First-principles data

At the DFT-r2SCAN level, the (100) surface plane of tetragonal LaIrRhSb2 [#129] (6.8 Å film) shows an average nearest-neighbor distance of 2.690 angstrom, a geometric slab thickness excluding atomic radii of 5.063 angstrom and a minimum interatomic distance of 2.502 angstrom.
At the DFT-r2SCAN level, the (001) surface plane of orthorhombic HfCoSi [#62] (3.5 Å film) shows an average nearest-neighbor distance of 2.377 angstrom, a geometric slab thickness excluding atomic radii of 2.210 angstrom and a minimum interatomic distance of 2.230 angstrom.
According to DFT-PBEsol, the (010) surface of Au3GeSb [P-1] (18.7 Å film) has an average nearest-neighbor distance of 2.615 angstrom, a geometric slab thickness excluding atomic radii of 17.20 angstrom and a minimum interatomic distance of 2.466 angstrom.
According to DFT-r2SCAN, the (010) surface plane of orthorhombic SrMg5Pd2 [#71] (12.2 Å film) has an average nearest-neighbor distance of 2.748 angstrom, a geometric slab thickness excluding atomic radii of 11.01 angstrom and a minimum interatomic distance of 2.593 angstrom.
At the DFT-r2SCAN level, the (100) surface of La3Pd2Si2N3 [I4/mmm] (5.8 Å film) shows an average nearest-neighbor distance of 2.131 angstrom, a geometric slab thickness excluding atomic radii of 4.302 angstrom and a minimum interatomic distance of 1.711 angstrom.
At the DFT-r2SCAN level, the (100) surface plane of monoclinic CoNiSi2 [#4] (8.8 Å film) shows an average nearest-neighbor distance of 2.250 angstrom, a geometric slab thickness excluding atomic radii of 7.824 angstrom and a minimum interatomic distance of 2.199 angstrom.
At the DFT-HSE06 level, the (110) surface of RbIO3 [Pmn21] (10.9 Å film) shows an average nearest-neighbor distance of 2.022 angstrom, a geometric slab thickness excluding atomic radii of 10.89 angstrom and a minimum interatomic distance of 1.784 angstrom.
At the DFT-r2SCAN level, the (101) surface plane of tetragonal Nb4AlB [#124] (5.8 Å film) shows an average nearest-neighbor distance of 2.361 angstrom, a geometric slab thickness excluding atomic radii of 4.580 angstrom and a minimum interatomic distance of 2.077 angstrom.
At the DFT-r2SCAN level, the (11-20) surface plane of rhombohedral InBP2 [#160] (5.4 Å film) shows an average nearest-neighbor distance of 2.147 angstrom, a geometric slab thickness excluding atomic radii of 4.866 angstrom and a minimum interatomic distance of 1.798 angstrom.
According to DFT-r2SCAN, the (100) surface plane of orthorhombic ZrNb2C2 [#71] (6.4 Å film) has an average nearest-neighbor distance of 2.131 angstrom, a geometric slab thickness excluding atomic radii of 4.763 angstrom and a minimum interatomic distance of 2.087 angstrom.
According to DFT-PBEsol, a (001) film of Au2Al (about 11 Å thick, with Ag for the outermost Au) has an average nearest-neighbor distance of 2.664 angstrom, a thickness between the outermost atoms of 9.003 angstrom and a first-neighbor distance from a substitutional site to the film's host atoms of 2.696 angstrom.
According to DFT-HSE06, the (010) surface plane of orthorhombic MgCdS2 [#33] (8.1 Å film) has an average nearest-neighbor distance of 2.415 angstrom, a geometric slab thickness excluding atomic radii of 6.482 angstrom and a minimum interatomic distance of 2.358 angstrom.
At the DFT-r2SCAN level, the (010) surface of Ti2TaNb3 [P-1] (10.7 Å film) shows an average nearest-neighbor distance of 2.704 angstrom, a geometric slab thickness excluding atomic radii of 9.109 angstrom and a minimum interatomic distance of 2.601 angstrom.
At the DFT-r2SCAN level, the (110) surface plane of tetragonal IrCuO4 [#109] (6.6 Å film) shows an average nearest-neighbor distance of 1.828 angstrom, a geometric slab thickness excluding atomic radii of 7.126 angstrom and a minimum interatomic distance of 1.734 angstrom.
According to DFT-PBEsol, the (101) surface plane of tetragonal UNiSb2 [#129] (7.7 Å film) has an average nearest-neighbor distance of 2.680 angstrom, a geometric slab thickness excluding atomic radii of 7.274 angstrom and a minimum interatomic distance of 2.492 angstrom.
At the DFT-r2SCAN level, the (110) surface plane of tetragonal MoGaO4 [#109] (9.2 Å film) shows an average nearest-neighbor distance of 1.873 angstrom, a geometric slab thickness excluding atomic radii of 8.791 angstrom and a minimum interatomic distance of 1.775 angstrom.
At the DFT-r2SCAN level, the (100) surface plane of orthorhombic Ni3Cu2Al5 [#65] (4.1 Å film) shows an average nearest-neighbor distance of 2.467 angstrom, a geometric slab thickness excluding atomic radii of 2.214 angstrom and a minimum interatomic distance of 2.434 angstrom.
At the DFT-HSE06 level, the (100) surface plane of orthorhombic FrAuSe [#63] (10.9 Å film) shows an average nearest-neighbor distance of 2.850 angstrom, a geometric slab thickness excluding atomic radii of 7.419 angstrom and a minimum interatomic distance of 2.433 angstrom.
At the DFT-PBEsol level, a slab model of the (110) surface of BeSnSb2 (about 11 Å thick (on the ordered crystal's own axes), with As for the outermost Sb) shows an average nearest-neighbor distance of 2.437 angstrom, a thickness between the outermost atoms of 8.608 angstrom and a first-neighbor distance from a substitutional site to the film's host atoms of 2.258 angstrom.
At the DFT-PBEsol level, the (10-10) surface of Fe7Co2 [P-3m1] (10.3 Å film) shows an average nearest-neighbor distance of 2.365 angstrom, a geometric slab thickness excluding atomic radii of 9.069 angstrom and a minimum interatomic distance of 2.257 angstrom.
At the DFT-HSE06 level, the (001) surface plane of trirutile-type MgBi2O6 (9.8 Å film) shows an average nearest-neighbor distance of 2.025 angstrom, a geometric slab thickness excluding atomic radii of 8.554 angstrom and a minimum interatomic distance of 1.947 angstrom.
At the DFT-r2SCAN level, the (110) surface plane of orthorhombic Ga2AlN3 [#20] (4.2 Å film) shows an average nearest-neighbor distance of 1.810 angstrom, a geometric slab thickness excluding atomic radii of 3.696 angstrom and a minimum interatomic distance of 1.787 angstrom.
According to DFT-r2SCAN, the (100) surface plane of orthorhombic La3Ir [#62] (7.3 Å film) has an average nearest-neighbor distance of 2.793 angstrom, a geometric slab thickness excluding atomic radii of 6.598 angstrom and a minimum interatomic distance of 2.575 angstrom.
At the DFT-HSE06 level, the (010) surface plane of orthorhombic Ba2SrS3 [#71] (9.3 Å film) shows an average nearest-neighbor distance of 3.075 angstrom, a geometric slab thickness excluding atomic radii of 6.273 angstrom and a minimum interatomic distance of 3.000 angstrom.
According to DFT-HSE06, the (110) surface plane of tetragonal Mg5ZnO6 [#115] (4.0 Å film) has an average nearest-neighbor distance of 1.848 angstrom, a geometric slab thickness excluding atomic radii of 1.897 angstrom and a minimum interatomic distance of 1.793 angstrom.
At the DFT-PBEsol level, the (110) surface plane of tetragonal MnPdAl2 [#123] (8.0 Å film) shows an average nearest-neighbor distance of 2.569 angstrom, a geometric slab thickness excluding atomic radii of 6.201 angstrom and a minimum interatomic distance of 2.496 angstrom.
At the DFT-r2SCAN level, the (101) surface plane of tetragonal Mg4NiCu [#124] (6.0 Å film) shows an average nearest-neighbor distance of 2.524 angstrom, a geometric slab thickness excluding atomic radii of 4.580 angstrom and a minimum interatomic distance of 2.378 angstrom.
According to DFT-PBEsol, the (10-10) surface plane of hexagonal FeIrGa [#189] (10.3 Å film) has an average nearest-neighbor distance of 2.528 angstrom, a geometric slab thickness excluding atomic radii of 8.833 angstrom and a minimum interatomic distance of 2.430 angstrom.
According to DFT-HSE06, the (110) surface of LiAlTe2 [I-42d] (20.2 Å film) has an average nearest-neighbor distance of 2.631 angstrom, a geometric slab thickness excluding atomic radii of 18.81 angstrom and a minimum interatomic distance of 2.466 angstrom.
At the DFT-r2SCAN level, the (100) surface plane of orthorhombic Ba3Pb5 [#63] (11.1 Å film) shows an average nearest-neighbor distance of 3.309 angstrom, a geometric slab thickness excluding atomic radii of 10.05 angstrom and a minimum interatomic distance of 3.136 angstrom.
According to DFT-r2SCAN, the (110) surface plane of monoclinic Ba8Pt3Pd2 [#12] (22.9 Å film) has an average nearest-neighbor distance of 3.093 angstrom, a geometric slab thickness excluding atomic radii of 21.36 angstrom and a minimum interatomic distance of 2.988 angstrom.
According to DFT-r2SCAN, the (11-20) surface plane of trigonal MgAu2ZnAl [#156] (8.9 Å film) has an average nearest-neighbor distance of 2.563 angstrom, a geometric slab thickness excluding atomic radii of 6.914 angstrom and a minimum interatomic distance of 2.502 angstrom.